Q: What does MACE-MPA-0+D3(BJ) (machine-learned potential) give for rhombohedral LaAlO3 [R-3c]?
A: The heat of formation is -3.58 eV per atom.
Experimentally, it has a formation enthalpy of -1801.6 kJ/mol (perovskite, 298 K).